{"formula": "FeTiO3", "sg": "P-1", "xc": "r2SCAN+U", "gain of a spin spiral over the lowest collinear order [meV per magnetic atom]": 0.0, "twist of the spin spiral [° per nm]": 0, "angle from collinear of the spiral's nearest spins that turn [°]": 0.00, "share of a twist's cost that competing couplings take away [%]": 25}
{"formula": "Ca3Ga3As4", "sg": "P2/m, #10", "xc": "r2SCAN meta-GGA", "volume [Å³ per atom]": 23.8}
{"formula": "Fe2O(SO4)2·8H2O", "sg": "P-1, #2", "xc": "r2SCAN+U+rVV10", "density [g/cm³]": 2.03, "energy above competing phases [meV/atom]": 37, "expt.": "Fe2(OH)2(SO4)2(H2O)7 (hohmannite, P-1): density = 2.28 g/cm³ (X-ray cell)"}
{"formula": "Ti2Ni4P3", "sg": "Pm, #6", "xc": "r2SCAN+rVV10", "remark": "the magnetic order is undecided", "net moment [μB per atom]": 0.03}
{"formula": "TiMo3Sn2", "sg": "P3m1, #156", "xc": "r2SCAN meta-GGA", "energy of formation [eV per atom]": -0.05}
{"formula": "CuVF3", "sg": "P3, #143", "xc": "r2SCAN+U", "density [g/cm³]": 4.62, "energy above competing phases [meV/atom]": 68, "states at Fermi level [per eV per atom]": 0.12}
{"formula": "CuIrO2", "sg": "P-1, #2", "xc": "r2SCAN meta-GGA", "net moment [μB per atom]": 0.00}
{"formula": "Hf3Ge5As6", "sg": "P21/m", "xc": "the learned potential PET-MAD, at its own relaxed structure and not DFT's", "volume in a learned potential, at its own relaxed structure [Å³ per atom]": 20.14, "formation energy in a learned potential, at its own relaxed structures [eV per atom]": -0.357, "energy above rivals in a learned potential, at its own relaxed structures [meV per atom]": 168}